BaSrMgZnN in Pmmm, superlattice with 1/1 periodicity by PET-MAD-S 1.6 (machine-learned potential) -> bulk modulus 41 GPa
Ti4Sn2CP in P-3m1, 1 + 1 superlattice by PET-OMat-S (machine-learned potential) -> bulk modulus 120 GPa
Zn₂C (zinc carbide) in Fm3̄m by PBEsol+D3 -> bulk modulus 134 GPa
Cd₂SeS in P3m1, superlattice with 2/2 periodicity by DFT-PBEsol -> bulk modulus 56 GPa